{"formula": "CdSnS2", "sg": "Amm2", "xc": "r2SCAN+rVV10", "N(E) within ~0.2 eV of EF [states/eV per atom]": 0.151, "mean carrier speed at the Fermi energy [10⁵ m/s]": 3.787}